Q: What does r2SCAN+rVV10 give for CuCoAuSe3 [P-3m1]?
A: The net magnetization is 0.00 μB per atom.

Task: estimate the r2SCAN+rVV10 result for Ga₂Zn₂MnP₄ [R3m, #160].
Answer: net magnetization 0.00 μB per atom

Q: What does r²SCAN give for V8Ru16ZnGe7 [Fm-3m]?
A: The net magnetization is 0.19 μB per atom.

Task: estimate the HSE06+D3 result for cubic zinc telluride.
Answer: net magnetization 0.00 μB per atom

Task: estimate the r2SCAN+U result for AlFe₂Li₅O₈ [C2, #5] (remark: the magnetic order is undecided).
Answer: net magnetization 0.50 μB per atom

Task: estimate the r2SCAN+U+rVV10 result for MoBr3 [Fddd].
Answer: net magnetization 0.00 μB per atom

Q: What does r2SCAN+rVV10 give for lanthanum(III) telluride (La₂Te₃) [I-42d, #122]?
A: The net magnetization is 0.00 μB per atom.

Q: What does r²SCAN give for Co2IrSn [I4/mmm]?
A: The net magnetization is 0.00 μB per atom.

Task: estimate the r2SCAN+rVV10 result for TiNiYS₅ [Pbam, #55].
Answer: net magnetization 0.00 μB per atom

Task: estimate the r2SCAN+rVV10 result for Sn₃O₅ [C2/c, #15].
Answer: net magnetization 0.00 μB per atom

Q: What does r²SCAN give for WHf₃N₆ [Pcca, #54]?
A: The net magnetization is 0.00 μB per atom.

Task: estimate the r²SCAN result for AgRuTaO5 [P2/m].
Answer: net magnetization 0.00 μB per atom

Q: What does r2SCAN+rVV10 give for CuPtSe2 [P21/m]?
A: The net magnetization is 0.00 μB per atom.

Task: estimate the r2SCAN+rVV10 result for GeSe₃ [Pmn2₁, #31].
Answer: net magnetization 0.00 μB per atom

Task: estimate the r²SCAN result for TiSi₃ [Cmcm, #63].
Answer: net magnetization 0.00 μB per atom

Q: What does r²SCAN give for Fe₅Si₃ [I4₁/amd, #141]?
A: The net magnetization is 0.52 μB per atom.
In experiments on Fe5Si3 (D8_8 (Mn5Si3 type), P63/mcm), the saturation moment per atom is 0.606 μB (0 K).